formula & space group & system & functional & remark & result \\
\hline
wurtzite-phase Al$_{0.75}$Sc$_{0.25}$N in which 4.17% vacancies on the cation sublattice are compensated by 4.17% vacancies on the nitrogen sublattice & - & relaxed lattice parameters and positions (zero stress), one Al$_{34}$Sc$_{12}$N$_{46}$ SQS, no configurational averaging & GGA-PBEsol & - & open-circuit longitudinal sound velocity along the c axis 8.17 km s⁻¹ \\
cubic AlPd & #198 & Pd-site vacancy & RPBE + dilute-defect thermodynamics & the same calculation in r2SCAN missed its lab check on diffusion in compounds & E$_{f}$^eff (300 °C, stoichiometric) 1.48 eV; Arrhenius formation energy at 300 °C in Al-rich material (0.2 at.% excess Al) 0.77 eV; Arrhenius formation energy at 300 °C in Pd-rich material (0.2 at.% excess Pd) 2.20 eV \\
dissociative electron attachment to gas-phase HfF$_{2}$ yielding HfF⁻ + F & - & - & r²SCAN-D4//ωB97X-D3(BJ) & not checked against measurements; the spin-orbit correction may lower a closed shell slightly too much & E$_{th}$ (thermochemical, 0 K) 6.56 eV \\
reaction Ru(tmm)(CO)3* → Ru(CH2C(CH)CH2)(CO)3* + H* on Ru(0001) precovered with 7.5 NH per nm² & - & 1.59 nm² cell, tmm: trimethylenemethane & harmonic transition-state theory on rev-vdW-DF2 & this method missed its lab check on clean surfaces' barriers; may be too fast, as any rise to the separated fragments isn't counted & log10 k$_{f}$(200 °C) in s⁻¹ 9.6; log10 k$_{f}$(300 °C) in s⁻¹ 10.2; log10 k$_{f}$(400 °C) in s⁻¹ 10.6; log10(s$_{r}$) at 300 °C, with s$_{r}$ the reactive sticking coefficient without blocking by the layer 0.0 \\
cubic metallic silver & #225 & Co on Ag's site at the coherent twin boundary on (111) & PBEsol on r²SCAN geometries & not checked against measurements & segregation energy at the site closest to the fault plane (negative = bound) 0.046 eV; E$_{seg}$ at the most stable site near the fault, negative for binding 0.016 eV \\
alpha-Al2O3 & R-3c & interstitial Ru, net spin 1 μB at charge -1 and 0 μB at charge -2 & HSE & one charge is never the lowest (negative U); such values missed their lab check & structural relaxation energy of the q = -1 state from the atomic positions of the q = -2 state 1.67 eV; S (q = -1, from the q = -2 geometry) 49; ħω_eff, charge state q = -1, along the -1/-2 configuration coordinate 28 meV; structural relaxation energy of the q = -2 state from the atomic positions of the q = -1 state 1.74 eV; S (q = -2, from the q = -1 geometry) 41; ħω_eff, charge state q = -2, along the -1/-2 configuration coordinate 36 meV \\
gaseous IrClBr2⁺ & - & quartet, cation of: dibromochloroiridium & ωB97M-V//ωB97X-D3(BJ) & a ground state's spin is unsure & electronic spin-state splitting E$_{doublet}$ − E$_{quartet}$ 0.02 eV \\
gaseous SiMeCl3⁺ & - & doublet, cation of: trichloro(methyl)silane & ωB97X-D3(BJ) & - & distance between Si and C 2.192 Å; distance between the central Si atom and a coordinating Cl atom 1.974 Å; θ_C-Si-Cl 100 deg; Cl-Si-Cl bond angle 117 deg \\
cubic Pt$_{4}$Na$_{3}$Ge$_{4}$ & #217 & structure optimized with r2SCAN & GGA-PBEsol & - & ballistic-limit conductance per cross-sectional area, current crossing the (001) plane 0.300 ×10¹⁵ S/m²; ballistic-limit conductance per cross-sectional area, current crossing the (110) plane 0.299 ×10¹⁵ S/m²; ballistic-limit conductance per cross-sectional area, current crossing the (111) plane 0.310 ×10¹⁵ S/m² \\
amorphous SiO2 with 4.1 OH per nm² & - & trimethylindium adsorbed on a full inhibitor layer of (dimethylamino)trimethylsilane (bound by SiMe3(NMe2) + H* → SiC3H9* + C2H7N; 2.8 per nm²), less one molecule per cell,, 1.45 nm² cell & transition-state theory on optB88-vdW//r²SCAN+rVV10 & not checked against measurements; one patch of a glass that a learned potential made; the slab has a lower form; with estimated vibrations & E$_{a}$(molecular desorption, 250 °C) in the Arrhenius rate law 0.74 eV; log10 k$_{des}$ (k$_{des}$ in s⁻¹) for desorption of the intact molecule at 150 °C 10.4; log10 k$_{des}$ (k$_{des}$ in s⁻¹) for desorption of the intact molecule at 250 °C 12.1 \\
NiCl2(10-14) & - & reaction Ni* + Cl* + HI(g) → NiI* + HCl(g) at a top Ni atom (originally bonded to 5 Cl), 1.44 nm² cell & r²SCAN+rVV10 & not checked against measurements & ΔE$_{rxn}$ for the ligand-uptake step -0.16 eV \\
gaseous In(iPr-fmd)3 & - & iPr-fmd: N,N'-diisopropylformamidinato & PBE0-D3(BJ) & - & permanent electric dipole moment 0.00 D; HOMO level -5.67 eV; computed HOMO–LUMO gap 5.42 eV; zero-point energy (ZPE) 1705.0 kJ mol⁻¹; standard-state entropy at 298 K 888 J/(mol K); harmonic wavenumber of the strongest infrared band 1660 1/cm \\